Calculated properties

[r²SCAN and r²SCAN+rVV10] PbSnTe₂ [R3m, rhombohedral] (remark: signs depend on the cell's orientation): Pockels coefficient (r33) = -21.8 pm/V, Pockels coefficient (r51) = -6.45 pm/V, Pockels coefficient (r13) = -4.56 pm/V, Pockels coefficient (r22) = 0.83 pm/V
[r2SCAN] Mg₂VO₃(PO₄) [Cm, monoclinic] (remark: signs depend on the cell's orientation): Pockels coefficient (r62) = 1.00 pm/V, Pockels coefficient (r23) = -0.79 pm/V, Pockels coefficient (r53) = -0.17 pm/V, Pockels coefficient (r42) = -0.05 pm/V
[r²SCAN and r²SCAN+rVV10] lizardite (Mg₃Si₂O₅(OH)₄) [P31m, trigonal] (remark: signs depend on the cell's orientation): Pockels coefficient (r33) = 2.28 pm/V, Pockels coefficient (r13) = 0.49 pm/V, Pockels coefficient (r11) = 0.19 pm/V, Pockels coefficient (r51) = -0.14 pm/V
[r2SCAN] Sr₆Nb₂O₁₁ [P1, triclinic] (remark: signs depend on the cell's orientation): Pockels coefficient (r23) = -0.20 pm/V, Pockels coefficient (r52) = 0.19 pm/V, Pockels coefficient (r13) = 0.19 pm/V, Pockels coefficient (r12) = -0.17 pm/V, Pockels coefficient (r11) = -0.13 pm/V, Pockels coefficient (r41) = -0.13 pm/V
[r2SCAN] Ag2MgSiSe3S [Cm] (remark: signs depend on the cell's orientation): Pockels coefficient (r53) = 0.28 pm/V, Pockels coefficient (r31) = 0.26 pm/V, Pockels coefficient (r33) = 0.09 pm/V, Pockels coefficient (r21) = 0.05 pm/V
[r2SCAN] Zn2P2S7 [C2] (remark: signs depend on the cell's orientation): Pockels coefficient (r12) = 3.95 pm/V, Pockels coefficient (r61) = 3.83 pm/V, Pockels coefficient (r32) = -2.76 pm/V, Pockels coefficient (r43) = -2.48 pm/V, Pockels coefficient (r63) = -1.27 pm/V, Pockels coefficient (r22) = 1.24 pm/V
[r²SCAN and r²SCAN+rVV10] Mg2HgZnSe4 [I-42m] (remark: signs depend on the cell's orientation): Pockels coefficient (r63) = 5.25 pm/V, Pockels coefficient (r41) = 3.89 pm/V
[r2SCAN] ZnGaAlS₄ [I4̄, tetragonal] (remark: signs depend on the cell's orientation): Pockels coefficient (r63) = -2.07 pm/V, Pockels coefficient (r41) = -1.98 pm/V, Pockels coefficient (r51) = 0.27 pm/V, Pockels coefficient (r13) = 0.20 pm/V